DFT results

[detailed balance with unit sticking on rev-vdW-DF2] O2 adsorbed on Ir(111) (remark: this method missed its lab check on binding energies): log10(k_des/s⁻¹) at 200 °C = 0.3, log10(k_des/s⁻¹) at 300 °C = 3.1, log10(k_des/s⁻¹) at 400 °C = 5.1
[r2SCAN + T-matrix and Boltzmann transport] wurtzite GaN, Pt replacing Ga, neutral, 3 unpaired electrons, 1e20 defects/cm³ (remark: this method missed its lab check; leaves out scattering by the defect's spin or reorientation): mean inverse phonon lifetime at 1 THz from defect-induced force-constant changes alone = 0.044 ns⁻¹, mean inverse phonon lifetime at 1.5 THz from defect-induced force-constant changes alone = 0.27 ns⁻¹, mean inverse phonon lifetime at 2 THz from defect-induced force-constant changes alone = 1.2 ns⁻¹, mean inverse phonon lifetime at 3 THz from defect-induced force-constant changes alone = 54 ns⁻¹, mean inverse phonon lifetime at 4 THz from defect-induced force-constant changes alone = 67 ns⁻¹, mean inverse phonon lifetime at 6 THz from defect-induced force-constant changes alone = 47 ns⁻¹
[PBEsol + transition-state theory with r2SCAN vibrations] Cu3Al (Pmmn), Al on Cu's site paired with one Cu vacancy, with the a axis shorter than b (remark: the same calculation in r2SCAN missed its lab check on diffusion in compounds; a lower path may exist): log₁₀ of the defect's own diffusivity parallel to a (cm²/s, not multiplied by defect concentration) at 300 °C = -10.4
[DFT (r2SCAN)] a-In–Ga–Zn–O with cation ratio In:Ga:Zn = 5:1:6, Zn atom (bonded to 3 O and 2 H; to 4 O without the defect; 1.83 Å from the defect) at an O vacancy holding two H (charge 0; as two H on metals; the missing O was bonded to 1 In and 3 Zn; nearest metals Zn at 1.9 Å, Zn at 1.9 Å, In at 2.1 Å, Zn at 2.2 Å and In at 3.6 Å) (remark: not checked against measurements; a learned potential made the glass; with the core hole its sign may differ): Zn 1s binding energy shift in the initial-state approximation, relative to the Zn mean in the pristine film = 0.57 eV, Zn 1s binding energy shift in the initial-state approximation, relative to the same atom without the defect = 0.58 eV
[DFT (r2SCAN)] beta-Ga2O3, C–vacancy complex (C_O–Va_O), in its lowest form at each charge (remark: its two charges lie on unlike sites or axes; not checked against measurements): E(-2/0) - E_VBM = 2.80 eV, dε(0/-2)/dP, referenced to the VBM = -4 meV/GPa, pressure coefficient of the depth of the (0/-2) charge transition level below the conduction band edge = 49 meV/GPa
[rev-vdW-DF2] loss of one I atom from adsorbed Al(C2H5)2I to the surface, forming Al(C2H5)2* and I*, on Al-terminated Al3Ta(110): Al-I separation at the saddle point for the dissociating bond = 3.10 angstrom, magnitude of the imaginary frequency at the transition state in the rigid-slab approximation = 11 1/cm, net Bader charge on the adsorbate in the activated complex = -0.84 e, zero-point energy correction to the forward activation energy = -0.01 eV
[DFT (r2SCAN)] amorphous form of In2O3, O atom (bonded to 4 In; 3.78 Å from the defect) at interstitial H (charge +1; as a hydroxyl; nearest metals In at 2.6 Å, In at 2.6 Å, In at 2.6 Å, In at 3.1 Å and In at 3.5 Å) (remark: not checked against measurements; a learned potential made the glass; without the cell's charged background, about 0.2 eV higher per unit of positive charge; with the core hole its sign may differ): O 1s binding energy shift in the initial-state approximation, relative to the O mean in the pristine film = 0.60 eV, O 1s binding energy shift in the initial-state approximation, relative to the same atom without the defect = 0.09 eV
[ωB97M-V//r2SCAN+rVV10 with a CCSD(T) cluster correction] H-precovered 4H-SiC(0001) surface with bilayer steps, bare only where the reaction needs open sites, reaction CH3* → CH2* + H* (decomposition of an adsorbed fragment; the group's H moves to a surface C atom that is two bonds from its site) at two neighbouring atoms of a step's edge (C-CH3 and bare C), 2.62 nm² cell (remark: r2SCAN+rVV10 missed its lab check on barriers): activation energy barrier (E_a) = 1.47 eV, activation energy for the back reaction = 1.76 eV